With r²SCAN+rVV10, we obtain for an inhibitor layer of butanethiol (bound by BuSH + Cl* → C4H9S* + HCl) on Cl-terminated Si(100)-(2×1), one Cl per surface dimer atom (1.18 nm² surface unit cell, packing density 0.8 molecules/nm²) (remark: this layer may not form) an energy of the highest occupied electronic state of the slab with respect to the vacuum level of -5.73 eV and a slab CBM position on the absolute (vacuum) energy scale of -4.23 eV.